GGA-PBEsol run on monoclinic Pb3GeSi2N8 in Pm, #6, with the lattice vectors of Sn3GeSi2N8 finished: density of states within about 0.4 eV of the Fermi energy = 0.031 states/eV per atom
GGA-PBEsol run on cubic TiCu2O4 in Fd-3m, #227, pressurized to 10 GPa finished: density of states within about 0.4 eV of the Fermi energy = 0.627 states/eV per atom, electron spin polarization in an energy window around EF = -77.25 %, highest spin magnetic moment among all atomic sites = 0.627 μB
r²SCAN run on monoclinic TiZr6HfN8 in P2/m, #10, uniaxial [010] strain of -3% finished: density of states within about 0.4 eV of the Fermi energy = 0.314 states/eV per atom, elastic strain energy = 13.29 meV atom⁻¹, uniaxial stress (tension positive) = -12.14 GPa
r²SCAN run on L10 PdAu in P4/mmm finished: density of states within about 0.4 eV of the Fermi energy = 0.621 states/eV per atom, relative energy vs. R-3m ordering = -22.07 meV atom⁻¹
rev-vdW-DF2 run on trigonal HfSiCSn in P3m1, #156, with the lattice vectors of GeSiCSn finished: density of states within about 0.4 eV of the Fermi energy = 0.442 states/eV per atom
WC run on Nb3Te4 in P63/m finished: density of states within about 0.4 eV of the Fermi energy = 0.492 states/eV per atom
rVV10 run on Au4In7Sb in Amm2, at 4 GPa finished: density of states within about 0.4 eV of the Fermi energy = 0.311 states/eV per atom
GGA-PBE run on CaZrIr6Si4 in P6/mmm, at 6 GPa finished: density of states within about 0.4 eV of the Fermi energy = 0.344 states/eV per atom
AM05 run on skutterudite Os4LaP12 finished: density of states within about 0.4 eV of the Fermi energy = 0.239 states/eV per atom
GGA-PBEsol run on monoclinic Pt7TiSi5Ge3 in Pm, #6, uniaxial [100] strain of +1.5% finished: density of states within about 0.4 eV of the Fermi energy = 0.410 states/eV per atom, elastic strain energy = 1.350 meV atom⁻¹, uniaxial stress (tension positive) = 1.919 GPa
GGA-PBEsol run on monoclinic Pt7ZrSi5Ge3 in Pm, #6 finished: density of states within about 0.4 eV of the Fermi energy = 0.318 states/eV per atom
GGA-PBEsol run on trigonal Nb4Zr2C3N3 in P3m1, #156, -1.2% (10-10) biaxial strain finished: density of states within about 0.4 eV of the Fermi energy = 0.286 states/eV per atom
r²SCAN run on tetragonal Ti2PdGeSi2 in P4mm, #99, pressurized to 4 GPa finished: density of states within about 0.4 eV of the Fermi energy = 0.691 states/eV per atom
r2SCAN+rVV10 run on tetragonal Bi2LaCsO7 in P4/mmm, #123 (remark: doubtful) finished: density of states within about 0.4 eV of the Fermi energy = 0.093 states/eV per atom
r2SCAN+rVV10 run on tetragonal W2GeSi3 in I41md, #109, uniaxial [001] strain of +1% finished: density of states within about 0.4 eV of the Fermi energy = 0.131 states/eV per atom
r²SCAN run on hexagonal Zr5Hf3N8 in P-6m2, #187, +1.5% uniaxial deformation along [0001], cell otherwise fixed finished: density of states within about 0.4 eV of the Fermi energy = 0.262 states/eV per atom, elastic strain energy = 4.356 meV atom⁻¹, uniaxial stress (tension positive) = 8.049 GPa
PBE+D3(BJ) run on trigonal Mo2Nb2SSe7 in P3m1, #156, +0.5% (0001) biaxial strain finished: density of states within about 0.4 eV of the Fermi energy = 0.383 states/eV per atom, elastic strain energy = 0.559 meV atom⁻¹, mean in-plane stress (negative in compression) = 1.025 GPa
vdW-DF-cx run on monoclinic Sn6C5 in C2/m, #12 finished: density of states within about 0.4 eV of the Fermi energy = 0.293 states/eV per atom
GGA-PBE run on trigonal HfWSTe3 in P-3m1, #164 finished: density of states within about 0.4 eV of the Fermi energy = 0.374 states/eV per atom
PW91 run on TaMo5N6 in P-6m2 finished: density of states within about 0.4 eV of the Fermi energy = 0.516 states/eV per atom
r²SCAN run on Co4NiSi10 in Immm, +1.6% biaxial strain in the (001) plane finished: density of states within about 0.4 eV of the Fermi energy = 0.279 states/eV per atom, mean in-plane stress (negative in compression) = 4.815 GPa
vdW-DF-cx run on rhombohedral Ir3La in R-3m, #166 finished: density of states within about 0.4 eV of the Fermi energy = 0.893 states/eV per atom
AM05 run on cubic Cu3O4 in Fd-3m, #227 finished: density of states within about 0.4 eV of the Fermi energy = 1.002 states/eV per atom, highest spin magnetic moment among all atomic sites = 0.001 μB
GGA-PBEsol run on monoclinic Fe2Pd in C2/m, #12, with the lattice vectors of MnFe2 finished: density of states within about 0.4 eV of the Fermi energy = 1.240 states/eV per atom, highest spin magnetic moment among all atomic sites = 1.181 μB
PBE+D3(BJ) run on monoclinic Sn4Se5Te3 in Cm, #8 finished: density of states within about 0.4 eV of the Fermi energy = 0.296 states/eV per atom
GGA-PBEsol run on tetragonal HfGeN2 in P4/mmm, #123 finished: density of states within about 0.4 eV of the Fermi energy = 0.280 states/eV per atom
rev-vdW-DF2 run on rhombohedral Ni3IrSi8 in R-3m, #166, -2.4% (0001) biaxial strain finished: density of states within about 0.4 eV of the Fermi energy = 0.265 states/eV per atom
PW91 run on orthorhombic AuLaCaSi3 in Amm2, #38 (remark: doubtful) finished: density of states within about 0.4 eV of the Fermi energy = 0.407 states/eV per atom
WC run on Ta4InTe4Se4 in F-43m (remark: doubtful: the average over energy may be far from the value at the Fermi level itself, and can even change the other way) finished: density of states within about 0.4 eV of the Fermi energy = 0.604 states/eV per atom
GGA-PBE run on rhombohedral V4TaHf in R-3m, #166, -3% (11-20) biaxial strain (remark: doubtful) finished: density of states within about 0.4 eV of the Fermi energy = 1.399 states/eV per atom
GGA-PBEsol run on hexagonal Mo5Ge3 in P63/mcm, #193 finished: density of states within about 0.4 eV of the Fermi energy = 0.838 states/eV per atom
GGA-PBE run on Sr2FeOsO6 in P4/mmm, P4/mmm order with 67% unlike pairs (remark: doubtful) finished: density of states within about 0.4 eV of the Fermi energy = 0.482 states/eV per atom, highest spin magnetic moment among all atomic sites = 3.516 μB